DFT results

ωB97M-V/C-PCM//B3LYP-D4 gives the aqueous-phase reaction between H2O and Ti(OH)3(NHTi(OH)3) producing Ti(OH)3(NH2) and Ti(OH)4 (undissociated molecules at 1 mol/L in pure water, no explicit solvent) (remark: checked against only a few measurements) a Gibbs free energy of reaction at 25 °C of -82.9 kJ mol⁻¹.
DD-PBE0 predicts that the nitrogen-on-oxygen substitutional defect in InGaZnO4 (amorphous, 270 K/ps cooling) (at an O site originally bonded to Zn at 1.87 Å, Zn at 1.98 Å, In at 2.08 Å, In at 2.22 Å, Fermi level at the conduction band minimum, against ½N2 and ½O2) (remark: a learned potential made the glass; not checked against measurements, and a related check on crystals missed; one site in one model; includes a lasting rearrangement of the glass) has a formation energy at charge +1 of 5.86 eV.
r2SCAN ΔSCF on r2SCAN+rVV10 geometries predicts that a C atom (in C4H13HfN2O; bonded to 3 H and N; C-N 1.47 Å; one of 3 alike) of the adsorbed product of the step O-Hf(C5H5)(NMe2)2* + H2O → O-Hf(NMe2)2(OH)* + CpH (earlier: HfCp(NMe2)3 binds at O-H and loses NMe2 as HNMe2) on (101) surface of α-cristobalite SiO2 with a single-silanol density of 4.9 nm⁻² (coverage 0.61 per nm²) (remark: not checked against measurements; the product may have lower forms) has a C 1s core-level shift (CLS) from the C site with 3 H and one N as bonded neighbors in gas-phase Hf(C5H5)(NMe2)3 of 0.23 eV, an initial-state contribution to ΔE_B(C 1s), referenced to the C site with one N and 3 H neighbors in Hf(C5H5)(NMe2)3(g) of 0.66 eV and a relaxation contribution to the C 1s XPS chemical shift relative to carbon bonded to 3 H and one N in gas-phase tris(dimethylamido)cyclopentadienylhafnium of -0.43 eV.
ωB97X-D3(BJ) predicts that the pre-reactive complex for the silylation reaction Al(CH3)2Cl + SiH2Cl2 → Al(SiHCl2)(CH3)Cl + CH4 in the gas phase (singlet) has a H-C bond distance (bond that forms during the reaction) of 3.46 Å and a H-C Mayer bond order (bond formed by the reaction) of 0.00.